Simulation summary

Task: estimate the DFT (PBEsol) result for a single Au adatom on the Ag(100) surface (remark: the same calculation in r2SCAN+rVV10 missed its lab check on metal adatoms).
Answer: Eb of the adatom relative to the free atom (negative = bound) -3.266 eV

Q: What does rev-vdW-DF2 give for HCOOH* decomposition to COOH* + H* over Ru(10-15) in the presence of coadsorbed ethylcyclopentadienyl (EtCp) at 1.8 nm⁻² (cell cross-section 1.69 nm^2) (remark: this method missed its lab check on clean surfaces' barriers; the saddle is mainly another motion than the bond's breaking)?
A: The activation energy of the reverse reaction from the separately adsorbed products is 0.83 eV.